Simulation summary

1. ordered In0.25Ga0.75P0.75Sb0.25 in #6, shear strain of +4.5% between the [010] and [100] directions: PBE0 calculated lowest direct bandgap 1.187 eV, total energy per atom referenced to zero strain 6.804 meV/atom, tangential stress 2.049 GPa